Pb3ZrTi2O9 (Pmm2), neutral O vacancy | r2SCAN+U | vacancy-induced Δμ$_{tot}$ 0.00 μB
Sr2Mg12Pt7 (P-6), neutral Mg vacancy | DFT (r2SCAN) | vacancy-induced Δμ$_{tot}$ 0.00 μB
ordered Ga$_{0.5}$Al$_{0.5}$N (#33), neutral missing N atom (VN) | DFT (r2SCAN) | vacancy-induced Δμ$_{tot}$ 1 μB
CsSnTeSe$_{2}$ (#2), neutral missing Se atom (VSe) | r2SCAN+rVV10 | vacancy-induced Δμ$_{tot}$ 0.00 μB
MgSb4Se7 (P-3m1), neutral Sb vacancy | r2SCAN+rVV10 | vacancy-induced Δμ$_{tot}$ 0.00 μB
Hf$_{5}$TiN$_{6}$ (#12), neutral missing N atom (VN) | DFT (r2SCAN) | vacancy-induced Δμ$_{tot}$ 0.00 μB
Hf$_{4}$NbC$_{5}$ (#166), neutral missing C atom (VC) | DFT (r2SCAN) | vacancy-induced Δμ$_{tot}$ 0.00 μB
Mn7YO12 (Im-3, No. 204), neutral O vacancy (V_{O}) | DFT (r2SCAN) | vacancy-induced Δμ$_{tot}$ 2 μB
1T-Li$_{2}$MnO$_{2}$, neutral missing O atom (VO) | r2SCAN+U | vacancy-induced Δμ$_{tot}$ 0.00 μB
Bi6WO12 (R-3), neutral O vacancy | DFT (r2SCAN) | vacancy-induced Δμ$_{tot}$ 0.00 μB
MnPtAl (#194), neutral missing Mn atom (VMn) | DFT (r2SCAN) | vacancy-induced Δμ$_{tot}$ -4.2 μB
BiMn7O12 (Im-3), neutral O vacancy | DFT (r2SCAN) | vacancy-induced Δμ$_{tot}$ 2 μB
rock-salt NbN, neutral missing N atom (VN) | DFT (r2SCAN) | vacancy-induced Δμ$_{tot}$ 0.00 μB
InAsSe (P21/m), neutral In vacancy | r2SCAN+rVV10 | vacancy-induced Δμ$_{tot}$ 0.71 μB
TiSnO4 (Cmmm), neutral O vacancy | DFT (r2SCAN) | vacancy-induced Δμ$_{tot}$ 0.00 μB
ZrMoO$_{4}$ (#141), neutral missing Mo atom (VMo) | r2SCAN+U | vacancy-induced Δμ$_{tot}$ -6 μB
Sr$_{2}$Au$_{6}$Ga$_{3}$ (#167), neutral missing Ga atom (VGa) | DFT (r2SCAN) | vacancy-induced Δμ$_{tot}$ 0.00 μB
BeCdSn$_{2}$P$_{4}$ (#82), neutral missing Cd atom (VCd) | r2SCAN+rVV10 | vacancy-induced Δμ$_{tot}$ 0.00 μB
Ba$_{2}$Ta$_{2}$O$_{7}$ (#63), neutral missing O atom (VO) | DFT (r2SCAN) | vacancy-induced Δμ$_{tot}$ 1.99 μB
Ba3CaIr2O9 (P-3m1), neutral O vacancy | DFT (r2SCAN) | vacancy-induced Δμ$_{tot}$ 0.44 μB
BaSr2Sn3O9 (C2), neutral O vacancy | DFT (r2SCAN) | vacancy-induced Δμ$_{tot}$ 0.00 μB
Ca$_{2}$Fe$_{2}$N$_{3}$ (#12), neutral missing N atom (VN) | DFT (r2SCAN) | vacancy-induced Δμ$_{tot}$ 1 μB
Sr$_{3}$Ga$_{4}$O$_{9}$ (#2), neutral missing O atom (VO) | DFT (r2SCAN) | vacancy-induced Δμ$_{tot}$ 0.00 μB
CaPt$_{6}$Ga$_{4}$ (#187), neutral missing Ga atom (VGa) | DFT (r2SCAN) | vacancy-induced Δμ$_{tot}$ 0.00 μB